Computed values

Within DFT-r2SCAN, the (101) surface plane of ordered TiCoIrGa₀.₅Al₀.₅ (P-4m2, #115) (top layer half a layer of Co, then GaAl) is found to have a work function Φ of 4.2 eV. The (110) surface plane of antiperovskite La₃InO (top layer 2 La, then LaInO) was studied in r2SCAN+rVV10, where its work function Φ equals 2.8 eV. Within DFT-r2SCAN, the (10-11) surface plane of ordered Ba₀.₅Sr₀.₅Ni₂Ge (P-6m2, #187) (top layer Ge, then Ni) is found to have a work function Φ of 3.7 eV. Within DFT-r2SCAN, the (100) surface of Au2Al (Pnnm) (ending in half a plane of Au over half a plane of Au and Au) is found to have a work function Φ of 4.8 eV. Within DFT-r2SCAN, the (110) surface plane of antiperovskite Tb₃InN (top layer half a layer of Tb, then TbInN) is found to have a work function Φ of 2.6 eV. The (111) surface of Ni3S4 (Fd-3m) (ending in Ni over Ni and 3 S) was studied in DFT-r2SCAN, where its work function Φ equals 4.4 eV. Within DFT-r2SCAN, the (10-11) surface plane of LiGaGe (lithium gallium germanide) (P6₃mc, #186) (top layer Li, then Ga) is found to have a work function Φ of 3.4 eV. The (001) surface plane of intermetallic ThBi₂ (P4/nmm, #129) (top layer Bi, then Th) was studied in r2SCAN+rVV10, where its work function Φ equals 4.7 eV. Within DFT-r2SCAN, the (010) surface plane of Hf₆C₅N (C2/m, #12) (top layer Hf₂C₂, then Hf₂C₂) is found to have a work function Φ of 3.5 eV. The (010) surface plane of intermetallic Cu₂AuGa (Pmmn, #59) (top layer half a layer of AuGa, then 2 Cu) was studied in DFT-r2SCAN, where its work function Φ equals 4.7 eV. Within DFT-r2SCAN, the (0001) surface of HfZrN (P3m1) (ending in Zr over N) is found to have a work function Φ of 4.2 eV. Within DFT-r2SCAN, the (110) surface plane of Nb₂₁S₈ (niobium sulfide) (I4/m, #87) (top layer half a layer of Nb, then Nb and S) is found to have a work function Φ of 3.8 eV. Within DFT-r2SCAN, the (010) surface plane of NdNiGe₃ (neodymium nickel germanide) (Cmmm, #65) (top layer 2 Ge, then Ni) is found to have a work function Φ of 5.2 eV. The (20-1) surface plane of La₂W₂Si₂C (C2/m, #12) (top layer half a layer of C, then La) was studied in DFT-r2SCAN, where its work function Φ equals 2.5 eV. Within DFT-r2SCAN, the (10-10) surface of Ni2Pt7 (P-31m) (ending in NiPt2 over 3 Pt) is found to have a work function Φ of 5.0 eV. The (100) surface of Rh2CuGe (Fm-3m) (ending in CuGe over 2 Rh) was studied in DFT-r2SCAN, where its work function Φ equals 3.8 eV. The (0001) surface plane of intermetallic BaLaPt₂Zn₂ (P-3m1, #164) (top layer half a layer of Ba, then Zn) was studied in DFT-r2SCAN, where its work function Φ equals 1.9 eV. The (131) surface plane of intermetallic Fe₃Pd₂Pt (Cmmm, #65) (top layer Fe₃Pd₂Pt, then Fe₃Pd₂Pt) was studied in DFT-r2SCAN, where its work function Φ equals 4.7 eV. The (110) surface plane of BaIrO₃ (barium iridium oxide) (C2/c, #15) (top layer half a layer of Ba₂Ir₂, then O) was studied in DFT-r2SCAN, where its work function Φ equals 3.5 eV. The (001) surface of PtB (I4/mmm) (ending in B over 2 Pt) was studied in DFT-r2SCAN, where its work function Φ equals 4.9 eV. The (111) surface plane of Ti₆PdSb (titanium palladium antimonide) (Pm-3, #200) (top layer half a layer of Sb, then 3 Ti) was studied in DFT-r2SCAN, where its work function Φ equals 3.6 eV. The (10-10) surface plane of intermetallic HoPdIn (P-62m, #189) (top layer HoPdIn, then In) was studied in DFT-r2SCAN, where its work function Φ equals 3.8 eV. Within DFT-r2SCAN, the (021) surface plane of intermetallic CrFe₃Al₂ (Cmmm, #65) (top layer half a layer of Fe, then Al) is found to have a work function Φ of 4.2 eV. The (100) surface plane of UPS (P4/nmm, #129) (top layer half a layer of UPS, then UPS) was studied in DFT-r2SCAN, where its work function Φ equals 3.8 eV.